Calculated properties

[rVV10] C10H8Br2Cl2N2Pd (P-1, no. 2), at 2 GPa (remark: without LO-TO splitting): top zone-centre optical mode = 3181 cm⁻¹
[SevenNet-l3i5 (machine-learned potential)] Hf8SiC3 (R-3m, no. 166): lowest q = 0 optical phonon frequency ν_opt (minus sign if imaginary) = 78.99 cm⁻¹
[PET-OMat-S (machine-learned potential)] Ag5Ti2 (R-3m, no. 166), at 3 GPa: atomic volume = 17.2 Å^3/atom
[r²SCAN+rVV10] SiCl3 (R-3), -2.4% biaxial strain in the (0001) plane, other dimensions held: hole effective mass m_h* harmonically averaged over directions = 2.652 m_e